Calculated properties

With scalar-relativistic PBE0, we obtain for a two-atom system of uncharged Sn and Cs in free space (lowest electronic state found, relative to the separated-atom limit) (remark: not checked against measurements) a two-body interaction energy at 2.4 Å separation of 1.634 eV, a two-body interaction energy at 2.6 Å separation of 0.373 eV, a two-body interaction energy at 2.8 Å separation of -0.629 eV and a two-body interaction energy at 3 Å separation of -1.184 eV.
Calculations on HCOO(ads) on Ru(10$\bar{1}$1) (in-plane cell area 0.93 nm²) with rev-vdW-DF2 yield a work function for an areal density of 1.1 adsorbates per nm² of 4.89 eV, a mean Bader charge per adsorbate at 1.1 per nm² of -0.58 e, a work function for an areal density of 2.2 adsorbates per nm² of 4.62 eV, a mean Bader charge per adsorbate at 2.2 per nm² of -0.57 e, a work function for an areal density of 3.2 adsorbates per nm² of 4.37 eV and a mean Bader charge per adsorbate at 3.2 per nm² of -0.58 e.
With ωB97X-D3(BJ), we obtain for the gas-phase ligand exchange GeCl4 + Al(N(CH3)2)3 → GeCl3N(CH3)2 + Al(N(CH3)2)2Cl a ΔS$_{rxn}$ at 298 K and 1 bar of 32.5 J/(mol K) and a change in zero-point energy on reaction of 1.9 kJ mol⁻¹.
With LC-ωPBE-D3(BJ)/SMD//B3LYP-D4, we obtain for the reaction of NH$_3$ with Ge(OH)$_3$–OGe(OH)$_3$ (model compound for GeO$_2$) that cleaves the Ge–O linkage in aqueous solution (3 additional explicit H₂O, etchant at 1 mol L⁻¹, associative reaction path) (remark: this method missed its lab check) a Gibbs free energy of the reactant complex relative to the separated reactants at 25 °C of 14.1 kJ mol⁻¹, a free energy of the Ge–N bond-forming transition state TS1 relative to the isolated reactants at 25 °C of 32.6 kJ mol⁻¹, a ΔG for forming the first intermediate, an adduct, from the separate reactants at 25 °C of 5.9 kJ mol⁻¹, a free energy of the second transition state (formation of the Ge–O bond) relative to the isolated reactants at 25 °C of 35.4 kJ mol⁻¹, a relative Gibbs energy of the adduct INT2 (25 °C, separated reactants as zero) of 28.5 kJ mol⁻¹ and a TS3 Gibbs energy vs. free reactants (2 H transfers, 25 °C) of 60.5 kJ mol⁻¹.